Calculated properties

Ni8Zn5HgGe2 [Cmmm] / PET-OMat-S (machine-learned potential) (remark: doubtful: the cell and its end members may not have kept one structure) / energy of mixing from Ni4Zn3Ge and Ni4Hg3Ge in the I4/mmm structure 33.06 meV/atom
Ge₂Hg₅Ni₈Zn [Amm2] / PET-OMat-S (machine-learned potential) (remark: doubtful: the cell and its end members may not have kept one structure) / energy of mixing from Ni4Zn3Ge and Ni4Hg3Ge in the I4/mmm structure 25.37 meV/atom
Ge₂Hg₃Ni₈Zn₃ [Amm2] / DFT-LDA (remark: doubtful: it includes the strain energy of another functional's geometry) / energy of mixing from Ni4Zn3Ge and Ni4Hg3Ge in the I4/mmm structure 58.51 meV/atom